Simulation summary

a-InGaO (In:Ga = 1:5), O atom (bonded to 4 Ga; 2.75 Å from the defect) at an O vacancy holding one H (charge +1; as H on metal; the missing O was bonded to 1 In and 2 Ga; nearest metals Ga at 1.6 Å, In at 2.3 Å, Ga at 2.7 Å, Ga at 2.9 Å and Ga at 3.2 Å) by LAK on r²SCAN geometries (remark: such values missed their lab check; a learned potential made the glass; includes a lasting rearrangement of the glass) → ¹⁷O quadrupolar coupling constant C_Q -3.07 MHz
amorphous Ga-Zn oxide (Ga:Zn = 2:1), O atom (neighbours Ga at 1.85 Å (which has 4 O), Ga at 1.88 Å (5 O), Ga at 1.93 Å (4 O); 2.61 Å from the defect) at an O vacancy (charge 0; the missing O was bonded to 2 Ga and 1 Zn; nearest metals Ga at 1.4 Å, Zn at 1.7 Å, Ga at 1.8 Å, Zn at 3.3 Å and Ga at 3.5 Å) by HSE06 on r²SCAN geometries (remark: such values missed their lab check; a learned potential made the glass) → ¹⁷O quadrupolar coupling constant C_Q 5.16 MHz, η_Q 0.32
a-InZnO (In:Zn = 1:2), O atom (bonded to 2 In and 1 Zn at 1.93 to 2.22 Å), defect-free, quenched sample 5 by r²SCAN with semicore states (remark: such values missed their lab check; a learned potential made the glass) → ¹⁷O quadrupolar coupling constant C_Q 5.54 MHz
amorphous Ga-Zn oxide (Ga:Zn = 1:5), O atom (bonded to 4 Zn; 3.20 Å from the defect) at interstitial H (charge -1; as a hydroxyl; nearest metals Zn at 2.5 Å, Zn at 2.5 Å, Zn at 2.8 Å, Zn at 2.9 Å and Ga at 3.0 Å) by HSE06 on r²SCAN geometries (remark: such values missed their lab check; a learned potential made the glass; metals trap two of the electrons, and in HSE06 such forms are almost never as stable as charge +1; includes a lasting rearrangement of the glass) → ¹⁷O quadrupolar coupling constant C_Q -1.74 MHz